Calculated properties

Calculations on monoclinic HfO₂ (P21/c) (epitaxially strained to the (111) plane of the polar phase at -1% biaxial strain, in its own lowest-energy orientation) with r²SCAN+rVV10 (remark: the monoclinic phase is strongly distorted) yield an average dynamical charge of Hf, Born (transverse) of 5.18 e and an average dynamical charge of O, Born (transverse) of -2.59 e.

With ωB97X-D3(BJ), we obtain for gaseous SiI2⁻ (doublet, anion of: diiodosilylene) a net atomic charge of silicon in the Hirshfeld scheme of -0.27 e, a Hirshfeld charge on each I atom of -0.37 e, a Hirshfeld spin population on the Si atom of 0.81 and a Hirshfeld spin population ρ_spin of each I of 0.10.